Calculations on the (100) surface of LuMn2Ge2 (space group I4/mmm) (3.8 Å film) with HSE06 hybrid DFT yield a theoretical bandgap of 0.0 eV.
With PBEsol+SOC, we obtain for a (100)-oriented surface of Cu2Ge2Pr (space group I4/mmm, tetragonal) (4.1 Å film) a theoretical bandgap of 0.0 eV.
With r2SCAN meta-GGA, we obtain for the (010) surface of La3Al2Sn2 (space group Immm) (4.6 Å film) a theoretical bandgap of 0.0 eV.
With HSE06 hybrid DFT, we obtain for a (11-20)-oriented surface of Co3Mn (space group P-6m2, hexagonal) (3.7 Å film) a theoretical bandgap of 0.0 eV.